BN₃Sn₄ [No. 221]
functional: PBEsol
formation energy: 0.4 eV per atom

Ga₂N₃ScZr₆ [No. 12]
functional: optB86b-vdW
remark: doubtful: it includes the strain energy of another functional's geometry
formation energy: -1.1 eV per atom

Mg2Sc2Si2O [I4/mmm]
functional: PBEsol
formation energy: -1.1 eV per atom

HfLu₂MgO₆ [No. 146]
functional: r²SCAN
formation energy: -3.6 eV per atom

Ga₄LaTi₂ [No. 139]
functional: LDA
formation energy: -0.5 eV per atom

Sn2OFBr [Cmme]
functional: PBEsol
formation energy: -1.5 eV per atom

AgAuCs₂Te₂ [No. 187]
functional: PBEsol
formation energy: -0.6 eV per atom

LaLiSe₂ [No. 164]
functional: PBEsol
formation energy: -1.6 eV per atom

MnNiO₆Pd [No. 149]
functional: HSE06
remark: doubtful: it includes the strain energy of another functional's geometry
formation energy: -0.8 eV per atom

Li3PS4 [I-42m]
functional: LDA
remark: doubtful: it includes the strain energy of another functional's geometry
formation energy: -1.0 eV per atom

CuNb [No. 59]
functional: WC
remark: doubtful: it includes the strain energy of another functional's geometry
formation energy: 0.1 eV per atom

CSi₁₁ [No. 156]
functional: MACE-MPA-0 (machine-learned potential)
formation energy: 0.2 eV per atom

Li4ZrS4 [I-42m]
functional: optB88-vdW
formation energy: -1.5 eV per atom

BBaF₂InO₃ [No. 176]
functional: HSE06
remark: doubtful: it includes the strain energy of another functional's geometry
formation energy: -2.8 eV per atom

Cd₂SiSnSr [No. 107]
functional: PET-OMAD-S (machine-learned potential)
formation energy: -0.3 eV per atom

Pb3Be2S5 [R-3m]
functional: HSE06
remark: doubtful: it includes the strain energy of another functional's geometry
formation energy: -0.4 eV per atom

GeS₅Sr₄ [No. 79]
functional: r²SCAN
formation energy: -2.0 eV per atom

CaGeTe₂ [No. 6]
functional: optB86b-vdW
formation energy: -0.9 eV per atom

Ni3In2Sn [R32]
functional: PBEsol
formation energy: -0.1 eV per atom

Cd₃S₂Se₂Zn [No. 160]
functional: LDA
formation energy: -0.6 eV per atom

Ca₂LaO₆Ta [No. 12]
functional: SevenNet-0 (machine-learned potential)
formation energy: -3.1 eV per atom

BeCdTe₄Zn₂ [No. 8]
functional: PBEsol
formation energy: -0.4 eV per atom

Al₆AsP₂Sb₃ [No. 156]
functional: PBEsol
formation energy: -0.3 eV per atom

OsPt₅ [No. 65]
functional: r²SCAN+rVV10
formation energy: 0.1 eV per atom

AsPtSr [No. 187]
functional: r²SCAN
formation energy: -1.2 eV per atom

As₂S₅SeSn₃ [No. 1]
functional: PBEsol
formation energy: -0.3 eV per atom

CsPSO2 [Immm]
functional: MACE-MPA-0+D3(BJ) (machine-learned potential)
formation energy: -1.8 eV per atom

Cd₄MgS₄Se [No. 82]
functional: PET-OMAD-S+D3(BJ) (machine-learned potential)
formation energy: -0.8 eV per atom

Ga₂In₅N₇ [No. 119]
functional: r²SCAN
formation energy: -0.2 eV per atom

InGa2AlP4 [R3m]
functional: rev-vdW-DF2
remark: doubtful: it includes the strain energy of another functional's geometry
formation energy: -0.4 eV per atom

MoSnTi₂ [No. 40]
functional: OFR2
remark: doubtful: it includes the strain energy of another functional's geometry
formation energy: -0.3 eV per atom

Hf₃NZr [No. 221]
functional: HSE06
formation energy: -0.7 eV per atom